We ran DFT (r2SCAN) on Au2 Ge1 Te4 Zn1 [No. 121] and found that its lowest zone-centre optic mode frequency (negative when imaginary) is 20.73 cm-1. We ran DFT (r2SCAN) on Co1 Ge1 Ir1 Ti1 [No. 119] and found that its lowest zone-centre optic mode frequency (negative when imaginary) is 119.6 cm-1. When Cs5CuO2Te [P4/mmm] is calculated with r2SCAN+D3(BJ)-ATM, the lowest zone-centre optic mode frequency (negative when imaginary) is 34.85 cm-1. When Al2 Ba1 Se6 Si1 [No. 1] (+2.4% biaxial strain parallel to (010), zero out-of-plane strain) is calculated with MACE-MPA-0 (machine-learned potential), the lowest zone-centre optic mode frequency (negative when imaginary) is 34.03 cm-1. When C2 Ge1 Si7 [No. 160] (under biaxial strain of -3% in the (0001) plane) is calculated with DFT (r2SCAN), the lowest zone-centre optic mode frequency (negative when imaginary) is 81.26 cm-1. When As3 Cu2 P1 Y2 Zn2 [No. 8] (under biaxial strain of +1% in the (001) plane) is calculated with PET-OMAD-S (machine-learned potential), the lowest zone-centre optic mode frequency (negative when imaginary) is 59.65 cm-1. When Al1 Ca1 Mg1 Zn2 [No. 119] (+1.5% biaxial strain parallel to (001), zero out-of-plane strain) is calculated with SOGGA, the lowest zone-centre optic mode frequency (negative when imaginary) is 105.4 cm-1. When Mg2 Ni1 Zn1 [No. 123] is calculated with DFT (PBEsol), the lowest zone-centre optic mode frequency (negative when imaginary) is 40.22 cm-1. We ran PET-OMat-S (machine-learned potential) on As3 Ga2 In4 Sb3 [No. 156] (ε = +1% along [1-100], all other strain components zero) and found that its lowest zone-centre optic mode frequency (negative when imaginary) is 23.36 cm-1. When Ge1 In2 S1 [No. 166] is calculated with DFT (r2SCAN), the lowest zone-centre optic mode frequency (negative when imaginary) is 82.49 cm-1. We ran hybrid DFT (HSE06) on Ag1 Al1 Ir1 Mg1 [No. 216] and found that its lowest zone-centre optic mode frequency (negative when imaginary) is 110.5 cm-1. When Co2 Ni1 Ru2 [No. 10] (under biaxial strain of -1% in the (001) plane) is calculated with DFT (PBEsol), the lowest zone-centre optic mode frequency (negative when imaginary) is 92.25 cm-1.